Calculated properties

Compound & Symmetry & Theory & Remark & Enthalpy of mixing ΔH$_{mix}$ from the C2/m end members Y$_{2}$OBr$_{2}$ and Y$_{2}$OI$_{2}$ [meV atom⁻¹] \\
\hline
Y2OIBr & C2/m & MACE-MPA-0 (machine-learned potential) & doubtful: it includes the strain energy of another functional's geometry & 4.165 \\